Simulation summary

crystal  functional  height of Rh relative to the top atomic plane of the clean surface [Å]  displacement Δr of Rh from its nominal lattice site [Å]  distance between Rh and the closest Pd atom [Å]  q_Bader(Rh) [e]  maximum relaxation distance of any host atom [Å]
Pd(111) with one Pd atom 2.3 Å below the surface replaced by Rh  rev-vdW-DF2  -2.27  0.01  2.73  0.14  0.03